Calculated properties

| Compound | Space group | Method | Remark | Effective mass of electrons [mₑ] |
|---|---|---|---|---|
| Cl12 Cs1 Pt2 Rb3 | #115 | r2SCAN | doubtful | 0.79 |